Simulation summary

ordered Mg0.5Zn0.5Se in Cm by r²SCAN+rVV10 and r²SCAN → C44 26.3 GPa, C55 23.5 GPa, C66 15.9 GPa, C15 3.0 GPa, C25 7.3 GPa, C35 -9.7 GPa
rubidium hydroxide in Cmc2_1 by r2SCAN → C11 51.1 GPa, C12 10.4 GPa, C13 20.8 GPa, C22 41.2 GPa, C23 19.7 GPa, C33 42.3 GPa
FeMg2SbO6 in R3 by r²SCAN+U and HSE06 → C15 3.7 GPa
GaMg2PN4 in Pmn2_1 by r2SCAN → C11 334 GPa, C12 95.6 GPa, C13 79.9 GPa, C22 319 GPa, C23 108 GPa, C33 322 GPa
γ-Zr(H2PO4)(PO4)·2H2O by r²SCAN+rVV10 and r²SCAN → C46 2.9 GPa
sodium zinc orthosilicate in Pna2_1 by r2SCAN → C44 54.2 GPa, C55 51.1 GPa, C66 20.8 GPa
Er2Be2GeO7 in P-421m by r2SCAN → C11 301 GPa, C12 134 GPa, C13 93.4 GPa, C33 305 GPa, C44 77.8 GPa, C66 108 GPa
Zn(OH)2 in P212121 by r2SCAN → C44 20.1 GPa, C55 25.4 GPa, C66 16.9 GPa
HgMgSeS in R3m by r²SCAN+rVV10 and r²SCAN → C11 81.5 GPa, C12 45.0 GPa, C13 39.5 GPa, C33 85.4 GPa, C44 13.1 GPa, C14 -7.1 GPa
Ba4Sb2O in I4mm by r²SCAN+rVV10 and r²SCAN → C11 71.0 GPa, C12 22.9 GPa, C13 22.7 GPa, C33 56.7 GPa, C44 18.4 GPa, C66 26.8 GPa
silver metaborate in I-42d by r2SCAN → C11 348 GPa, C12 134 GPa, C13 163 GPa, C33 276 GPa, C44 96.3 GPa, C66 80.7 GPa
BaP in P-62m by r²SCAN+rVV10 and r²SCAN → C11 62.6 GPa, C12 31.9 GPa, C13 29.0 GPa, C33 65.8 GPa, C44 23.5 GPa